First-principles data

In2AlAsSb2 (space group I-4m2), (100) surface, 6.6 Å film by MS-B86bl (remark: doubtful: it includes the strain energy of another functional's geometry) => surface energy γ 0.47 J/m^2
(100) tetragonal SnInCu surface (space group P4/nmm, No. 129), 11.2 Å film by PBEsol (remark: doubtful) => density of states N(E) averaged over approximately EF ± 0.2 eV 0.440 states/eV per atom